1. Al1 N1, Zr(Al)–V(N), charge -1, spin 1/2, about Cs symmetry, nucleus: Al with 3 N at 1.92 to 1.95 Å, 2.85 Å from the atom with the most spin, mean of 2 alike: PBEsol on HSE06 geometries aluminum-27 nuclear quadrupole coupling eQV_zz/h -4.35 MHz, atomic spin population (Voronoi partitioning) 0.135 electrons
2. alpha-Al2O3 (R-3c), Ca on Al's site next to Si on Al's site, charge +2, spin 1, about C1 symmetry, nucleus: Al with 6 O at 1.80 to 2.20 Å, 2.2 Å from the atom with the most spin: hybrid DFT (HSE06) aluminum-27 nuclear quadrupole coupling eQV_zz/h -6.82 MHz, ηQ 0.82, atomic spin population (Voronoi partitioning) -0.006 electrons, l = 0 projected spin population in the atom's PAW sphere -0.003 electrons, atomic p spin population ρp (PAW sphere) -0.004 electrons, Nd↑ − Nd↓ in the atom's PAW sphere -0.001 electrons